We ran r2SCAN on a neutral Na-on-Ba antisite in NaBa3SbO6 (R-3c) (44-atom cell) and found that its cell spin magnetic moment is 1 μ_B and its largest on-site spin moment is 0.067 μ_B. We ran PET-OMat-S (machine-learned potential) on WNi2Ru2 (C2/m) and found that its bulk modulus is 256 GPa.